Computed values

formula	symmetry	system	theory	result
TlMgAlI2Br4	No. 5	-	PBEsol	hole mass (harmonic mean over directions) 0.747 m_e; shear modulus (Hill average) 6.93 GPa; Young's modulus (Hill average) 18.50 GPa; Poisson's ratio (Hill average) 0.334; longitudinal speed of sound in a polycrystal 2.453 km/s
CuAl7	No. 47	cell parameters taken from AgAl7	HSE12s	density of states within about 0.2 eV of the Fermi level 0.317 states/eV per atom
MgCu2SiS2Se2	No. 5	-	PET-OMAD-S (machine-learned potential)	formation energy -0.63 eV per atom
Ir2Au	No. 227	-	r2SCAN+rVV10	net magnetic moment 0.47 μB per atom
Ba2LuVO6	Fm-3m	-	LDA	hole mass (harmonic mean over directions) 1.139 m_e
Pb3GeS4	No. 166	-	PBEsol	formation energy -0.47 eV per atom
RbClF	I4/mmm	-	PET-MAD-S 1.6 (machine-learned potential)	elastic constant C44 1.88 GPa; Poisson's ratio (Hill average) 0.363; longitudinal speed of sound in a polycrystal 3.236 km/s; transverse speed of sound in a polycrystal 1.501 km/s; elastic Debye temperature 172.9 K
Pb2SnSTe2	No. 44	-	optPBE-vdW	volume 32.5 Å³ per atom